## hexagonal BCaIr (space group P-6m2)
DFT (r2SCAN) results
calculated band gap with spin-orbit coupling: 0.00 eV